Calculated properties

crystal, system, functional, remark, result
melt-quenched amorphous InGaZnO₄ (quench rate 270 K/ps), "Zn atom (bonded to 4 O; 3.19 Å from the defect) (the higher in shift of 2 such) at an O vacancy holding two H (charge +2; as one H on metal and a hydroxyl; the missing O was bonded to 3 Zn; nearest metals Zn at 1.8 Å, Zn at 2.2 Å, Zn at 2.5 Å, Zn at 3.2 Å and In at 3.7 Å)", DFT (r2SCAN), "not checked against measurements; a learned potential made the glass; without the cell's charged background, about 0.2 eV higher per unit of positive charge; with the core hole its sign may differ", "Zn 1s XPS binding energy shift (initial-state approximation) referenced to the mean of all Zn sites in the defect-free film 0.07 eV; ΔEB(Zn 1s, initial state) with respect to the same site in the defect-free cell 0.29 eV"
Sb_3 adsorbed on a 2D h-BN monolayer, "adsorption only, no surface reaction", rev-vdW-DF2, the same calculation in r2SCAN+rVV10 missed its lab check, energy of the heaped or upright form less the flat-lying form 0.13 eV
the gas-phase abstraction Ru(C6H6)(chd) + OH → Ru(cyclo[CH2CHCHCHCHCH])(C6H6) + H2O, "chd: 1,3-cyclohexadiene", ωB97M-V//ωB97X-D3(BJ), this method missed its lab check on transition metals' reaction enthalpies, "enthalpy change from reactants to products at 298 K -136.7 kJ/mol; ΔrG(100 °C, 1 bar) -141.0 kJ/mol; ΔrG(200 °C, 1 bar) -142.2 kJ/mol; ΔrG(300 °C, 1 bar) -143.5 kJ/mol; ΔrG(400 °C, 1 bar) -144.8 kJ/mol"
neutral Y atom interacting with a neutral Bi atom in vacuum, "lowest electronic state found, relative to the separated-atom limit", scalar-relativistic PBE0, "not checked against measurements; lacks spin-orbit coupling, which matters here", pair potential V(r) at r = 1.1 Å 196.9 eV; pair potential V(r) at r = 1.2 Å 133.3 eV; pair potential V(r) at r = 1.3 Å 91.57 eV; pair potential V(r) at r = 1.4 Å 63.10 eV; pair potential V(r) at r = 1.5 Å 43.40 eV; pair potential V(r) at r = 1.6 Å 29.84 eV